Computed values

When Hf-substituted C54-TiSi2(131) (one Ti site, 0.6 Å below the Si/Ti-terminated surface) (axes a < b < c) is calculated with r²SCAN+rVV10 on rescaled rev-vdW-DF2 geometries (remark: the same calculation in rev-vdW-DF2 missed its lab check on pure metals), the substitution energy E_sub (Hf on the Ti site, elemental solid reference states) is 0.30 eV and the segregation energy ΔE_seg referenced to a like site 4.6 Å beneath the surface (negative values favour this site) is -0.05 eV.
When substitutional Ag at the Ti site 3.1 Å below the Si/Ti-terminated TiSi(210) surface (axes b < c < a) is calculated with RPBE on rescaled rev-vdW-DF2 geometries (remark: the same calculation in rev-vdW-DF2 missed its lab check on pure metals), the substitution energy E_sub (Ag on the Ti site, elemental solid reference states) is 2.95 eV and the segregation energy ΔE_seg referenced to a like site 5.1 Å beneath the surface (negative values favour this site) is -0.26 eV.
We ran RPBE on rescaled rev-vdW-DF2 geometries on the S_Ni defect 0.1 Å beneath the Ni/Si-terminated (010) surface of NiSi (axes b < a < c, S relaxes off the site) (remark: the same calculation in rev-vdW-DF2 missed its lab check on pure metals; metastable, as the impurity lies lower away from the site) and found that its substitutional incorporation energy of S from H2S gas, with H2 released and the displaced Ni placed in ferromagnetic solid Ni is -0.02 eV and its segregation energy ΔE_seg referenced to a like site 5.0 Å beneath the surface (negative values favour this site) is -3.64 eV.
When Ta_Ru in Ru(10-11) (site depth 2.3 Å) is calculated with RPBE on rescaled rev-vdW-DF2 geometries (remark: the same calculation in rev-vdW-DF2 missed its lab check on pure metals), the substitution energy E_sub (Ta on the Ru site, elemental solid reference states) is -1.02 eV and the segregation energy ΔE_seg referenced to a like site 4.4 Å beneath the surface (negative values favour this site) is -0.27 eV.